Calculated properties

formula, space group, case, method, remark, result
Al3 Ga1 In2 N12 Sc6, P-1, -, r²SCAN, -, avg. distance from Ga to its 6 NNs 2.168 Å
Ag1 Ca2 Co1 Cu1 O2 S2, I-4m2, -, GGA-PBEsol, -, crystallographic density Dx 5.197 g/cm3; average distance from each atom to its closest neighbor 2.309 Å; avg. distance from Cu to its 8 NNs 2.612 Å; avg. distance from Ag to its 8 NNs 2.612 Å
ordered Si0.5Ge0.25Sn0.25, R-3m, -, LAK, -, DOS near EF (about ±0.4 eV) 0.021 states/eV per atom
Mg2AlGa3O8, Cm, -, r²SCAN, -, average volume per atom 10.0 Å^3/atom
In5PAs2Sb2, Imm2, "(100) surface, 6.6 Å film", r²SCAN, -, specific surface energy 0.55 J m-2
Co1 Mo1 Ru1 Si3, R3m, "point defect Mn_Mo (4-fold site), 1 in 6", r²SCAN, -, substitution energy E_sub 0.34 eV
Au3 Pt1, I4/mmm, "(100) surface, 4.1 Å film", PET-OMAD-S (machine-learned potential), -, specific surface energy 1.44 J m-2
La2Au6Al, P-3m1, "(11-20) surface, 12.5 Å film", HSE, doubtful: it includes the strain energy of another functional's geometry, specific surface energy 0.86 J m-2
Al1 Cd1 Cl4, P-1, "two-dimensional structure, 2 layers", HSE06+D3, -, ionization potential 7.00 eV
Al4 Co1 Cu3, P4/mmm, -, HSE, doubtful: it includes the strain energy of another functional's geometry, ΔHf -0.29 eV atom⁻¹
Ti7Fe4Co2, C2/m, -, GGA-PBEsol, -, magnetic moment per atom 0.26 Bohr magnetons per atom
K1 Te2 Tl1, I4/mcm, "point defect As_Te, 1 in 16", PET-OMat-S (machine-learned potential), -, substitution energy E_sub 1.50 eV
C2 N2 Nb3 Ti1, I4/mmm, "point defect Vac_Nb[0] (next to 4 C and 2 N), 32-atom cell, from the pure elements", HSE, doubtful: it includes the strain energy of another functional's geometry, formation energy 3.73 eV
C1 N3 Y8, R-3m, "point defect Ta_Y (next to 3 N), 1 in 32", SevenNet-l3i5 (machine-learned potential), -, substitution energy E_sub 1.32 eV
SrCaZn2Sn2, P3m1, "Sc substituting for Sr, 1 in 4", vdW-DF2, doubtful: it includes the strain energy of another functional's geometry, substitution energy E_sub 1.33 eV
germanium diselenide, Fdd2, -, GGA-PBEsol, -, average volume per atom 28.8 Å^3/atom